Simulation summary

| compound | case | method | remark | result |
|---|---|---|---|---|
| bare (0001) face of ruthenium | reaction Hf(NMe2)4 → Hf(NMe2)3* + NMe2* (Hf(NMe2)4 = tetrakis(dimethylamido)hafnium) at a full inhibitor layer of 1-octanethiol (bound by OctSH → C8H17S* + ½ H2; 5.7 per nm²), less one molecule per cell,, lateral cell area 1.57 nm², under 10 Pa of gas | transition-state theory on rev-vdW-DF2//r2SCAN+rVV10 | not checked against measurements; from a constrained structure, not a true saddle; the inhibitors move aside, over an unknown barrier; the reference layer relaxed to a lower form; with estimated vibrations | log10 k_fwd (k_fwd in s⁻¹, adsorbed reactant) at 250 °C -43.7 |
| non-crystalline HfO2 with 6.7 surface OH groups per square nanometer | reaction Hf(OiPr)4 → Hf(OiPr)3* + OiPr* (Hf(OiPr)4 = tetraisopropoxohafnium), lateral cell area 2.39 nm², under 10 Pa of gas | transition-state theory on rev-vdW-DF2//r2SCAN+rVV10 | this method missed its lab check on sticking probabilities; one patch of a glass that a learned potential made; other bonds change too; the saddle may be that of another motion; with estimated vibrations | log10 k_fwd (k_fwd in s⁻¹, adsorbed reactant) at 250 °C -2.1 |
| bare (111) face of copper | reaction [C6H12BO2]* + HfCl4 → Cl* + [C6H12BO2]HfCl3* at a full inhibitor layer of pinacolborane (bound by HBpin → BC6H12O2* + ½ H2; 2.7 per nm²), lateral cell area 1.48 nm², under 10 Pa of gas | transition-state theory on optB88-vdW//r2SCAN+rVV10 | not checked against measurements; from a constrained structure, not a true saddle; the top may be a constrained point on the way into the layer; with estimated vibrations | Arrhenius Ea of the reaction from the adsorbed state at 250 °C 1.90 eV; log10 k_fwd (k_fwd in s⁻¹, adsorbed reactant) at 250 °C -5.2; log10 of the back-reaction rate constant in s⁻¹ at 250 °C 4.6; log10 of forward reaction events per site per second at 250 °C, disregarding the reverse reaction -14.3 |
| bare cubic TaN(100), distorted | reaction RuCpEt(CO)2 → RuC9H10O2* (in which its C bonds to the surface's N; RuCpEt(CO)2 = dicarbonyl(cyclopentadienyl)(ethyl)ruthenium), lateral cell area 1.54 nm², under 10 Pa of gas | transition-state theory on r2SCAN+rVV10 | this method missed its lab check on sticking probabilities; a structure isn't fully relaxed; the ideal slab's distortion is peculiar to this cell; the product can fall back, so it assumes a further step that takes 1 s; with estimated vibrations | log₁₀ of the net reaction rate per surface site (s⁻¹) at 150 °C, side reactions ignored -0.9; log₁₀ of the net reaction rate per surface site (s⁻¹) at 250 °C, side reactions ignored -0.7; log₁₀ of the net reaction rate per surface site (s⁻¹) at 350 °C, side reactions ignored -0.6; log₁₀ of the net reaction rate per surface site (s⁻¹) at 450 °C, side reactions ignored -0.5 |
| bare (0001) face of cobalt | MoCl5 adsorbed on a full inhibitor layer of butanethiol (bound by BuSH → C4H9S* + ½ H2; 6.1 per nm²), lateral cell area 1.47 nm², under 10 Pa of gas | transition-state theory on optB88-vdW//r2SCAN+rVV10 | not checked against measurements; the adsorbed precursor is ionized, so this holds only at about one per cell; with estimated vibrations | base-10 logarithm of the equilibrium fractional coverage of the intact adsorbate at 400 °C, without reactions -4.9 |
| a-SiO2 (4.1 Si-CH3/nm²) | reaction Mo(PhEt)2 → Mo(PhEt)* + PhEt (Mo(PhEt)2 = bis(ethylbenzene)molybdenum), lateral cell area 1.45 nm², under 10 Pa of gas | transition-state theory on optB88-vdW//r2SCAN+rVV10 | r2SCAN+rVV10 missed its lab check on sticking probabilities; a higher saddle may lie on the way; a lower path may exist; an unconfirmed saddle; from a constrained structure, not a true saddle; may include the release of crowding strain; one patch of a glass that a learned potential made; the slab may have a lower form | Arrhenius Ea of the reaction from the adsorbed state at 250 °C 1.63 eV; log10 k_fwd (k_fwd in s⁻¹, adsorbed reactant) at 250 °C -1.9; log10 of the reaction probability at 250 °C -18.7 |
| Si(100)-(2×1), with one Cl on each dimer atom | reaction Cl* + Hf(NEtMe)4 → NEtMe* + HfCl(NEtMe)3 (Hf(NEtMe)4 = tetrakis(ethylmethylamido)hafnium), 1.18 nm² cell | r2SCAN+rVV10 | not checked against measurements | reaction energy to the fully separated products, referenced to the separated reactants -0.81 eV; ΔEr for non-interacting reactants going to non-interacting products, with the surface annealed -0.93 eV |
| m-ZrO2(-111) hydroxylated with 4.5 bridging OH nm⁻² | MoCl5 adsorbed on a full inhibitor layer of butanal (bound by butanal + H* → C4H9O*; 3.0 per nm²), less one molecule per cell,, lateral cell area 1.33 nm², under 10 Pa of gas | transition-state theory on optB88-vdW//r2SCAN+rVV10 | not checked against measurements; with estimated vibrations | base-10 logarithm of the equilibrium fractional coverage of the intact adsorbate at 400 °C, without reactions -2.4 |
| bare (110) face of tungsten | reaction [C4H9S]* + ZrCl4 → Cl* + [C4H9S]ZrCl3* at a full inhibitor layer of butanethiol (bound by BuSH → C4H9S* + ½ H2; 6.1 per nm²), less one molecule per cell,, lateral cell area 1.48 nm², under 10 Pa of gas | transition-state theory on optB88-vdW//r2SCAN+rVV10 | not checked against measurements; from a constrained structure, not a true saddle; the reference layer relaxed to a lower form; the top may be a constrained point on the way into the layer; with estimated vibrations | log₁₀ of the net reaction rate per surface site (s⁻¹) at 150 °C, side reactions ignored -5.7; log₁₀ of the net reaction rate per surface site (s⁻¹) at 250 °C, side reactions ignored -4.7; log₁₀ of the net reaction rate per surface site (s⁻¹) at 350 °C, side reactions ignored -4.3 |
| clean TiN(100) surface | reaction MoO2Cl2 → MoO2Cl* + Cl* at a full inhibitor layer of 2,2,6,6-tetramethyl-3,5-heptanedione (enol) (bound by Hthd → C11H19O2* + ½ H2; 1.7 per nm²), simulation cell cross-section 1.78 nm² | optB88-vdW//r2SCAN+rVV10 | not checked against measurements; its electronic state is in doubt | reaction energy to the adsorbed products, relative to the separated reactants -3.77 eV |
| Si0.5Ge0.5(100)(2×1) at 1 ML H coverage (one H on each dimer atom) | reaction Si-H* + Ru(dmbd)(CO)3 → Si-Ru(CO)3(dmbd·H)* (Ru(dmbd)(CO)3 = tricarbonyl(2,3-dimethylbutadiene)ruthenium), simulation cell cross-section 1.22 nm² | ωB97M-V//r2SCAN+rVV10 | not checked against measurements; one random arrangement of the alloy | reaction energy to the adsorbed products, relative to the separated reactants -0.48 eV |
| amorphous MoO3, OH coverage 4.1 nm⁻² (native MoOx model) | reaction Mo(C6H6)2 → Mo(C6H6)* + C6H6, simulation cell cross-section 1.46 nm² | HSE06-D3(BJ)//r2SCAN+rVV10 | r2SCAN+rVV10 missed its lab check on barriers; a higher saddle may lie on the way; a lower path may exist; a structure isn't fully relaxed; from a constrained structure, not a true saddle; its electronic state is in doubt; one patch of a glass that a learned potential made; other bonds change too; the path was followed in a higher electronic state | apparent activation energy relative to the separated reactants -0.92 eV |
| bare (110) face of molybdenum | reaction MoCl5 → MoCl4* + Cl* at a full inhibitor layer of phenylphosphonic acid (bound by PhPO3H2 → PC6H6O3* + ½ H2; 2.0 per nm²), lateral cell area 1.54 nm², under 10 Pa of gas | transition-state theory on optB88-vdW//r2SCAN+rVV10 | not checked against measurements; each molecule is taken to wait as the bound ion; from a constrained structure, not a true saddle; other bonds change too; the inhibitors move aside, over an unknown barrier; with estimated vibrations | log10 of the back-reaction rate constant in s⁻¹ at 400 °C -1.9 |
| bare Ge(100), with buckled dimers (p(2×2)) | (tert-butyl)phosphine adsorbed, 1.28 nm² cell | HSE06-D3(BJ)//r2SCAN+rVV10 | not checked against measurements | energy of molecular adsorption, with negative values meaning bound -1.70 eV |
| disordered RuO2 layer on Ru(0001), with 3.8 OH per nm² (a model of ruthenium's native oxide) | tetrakis(dimethylamido)hafnium adsorbed on a full inhibitor layer of pyridine (bound by pyridine → pyridine*; 1.9 per nm²), less one molecule per cell,, 1.57 nm² cell | r2SCAN+rVV10 | one patch of a glass that a learned potential made | d_min(N_molecule–H_surface) 1.80 Å; d_min(Hf_molecule–O_surface) 2.12 Å; vertical position of the precursor's Hf atom relative to the topmost non-hydrogen atom of the unperturbed layer, positive above -2.0 Å; Bader net charge of the adsorbate 0.56 e |
| non-crystalline Al2O3 with 7.2 surface OH groups per square nanometer | reaction O-[C3H9Si]* + MoO2(acac)2 → O-MoO(acac)2(O[C3H9Si])* (MoO2(acac)2 = bis(acetylacetonato)dioxomolybdenum) at a full inhibitor layer of (dimethylamino)trimethylsilane (bound by SiMe3(NMe2) + H* → SiC3H9* + C2H7N; 2.7 per nm²), lateral cell area 1.11 nm², under 10 Pa of gas | transition-state theory on ωB97M-V//r2SCAN+rVV10 | not checked against measurements; one patch of a glass that a learned potential made; the slab has a lower form; with estimated vibrations | log10 k_fwd (k_fwd in s⁻¹, adsorbed reactant) at 250 °C -7.5 |